Computed values

C10H8N2O4 in P21, no. 4 by r²SCAN+rVV10 -> enthalpy of formation -0.23 eV per atom
Sc4Rh2CuGa in R-3m by r2SCAN meta-GGA -> enthalpy of formation -0.74 eV per atom
CoCuRb2F6 in Cmmm, no. 65 by r²SCAN+U -> enthalpy of formation -2.52 eV per atom
K4PH in C2/c, no. 15 by r²SCAN+rVV10 -> enthalpy of formation -0.29 eV per atom
Y6Mg5Ag in Cmmm by r2SCAN meta-GGA -> enthalpy of formation -0.13 eV per atom
CoHf6As2 in P-62m, no. 189 by r2SCAN meta-GGA -> enthalpy of formation -0.71 eV per atom
Zr2Tl3LiS6 in C2/m, no. 12 by r2SCAN meta-GGA -> enthalpy of formation -1.31 eV per atom
Zn2Mg4Ca in Cmmm, no. 65 by r2SCAN meta-GGA -> enthalpy of formation -0.13 eV per atom